Computed values

## alpha-MoSi2 [I4/mmm], (001) slab, thickness t = 11.8 Å
PET-OMat-S (machine-learned potential) results
E_surf: 2.12 J/m^2

## Fe2CoNi [P4/mmm], (110) slab, thickness t = 4.1 Å
PBE results
E_surf: 1.89 J/m^2

## NaNCO [R3m], (11-20) slab, thickness t = 5.2 Å
r2SCAN+rVV10 results
remark: doubtful: it includes the strain energy of another functional's geometry
E_surf: 0.35 J/m^2

## TiSiC2 [P63mc], (11-20) surface, 6.4 Å film
PBEsol results
E_surf: 2.16 J/m^2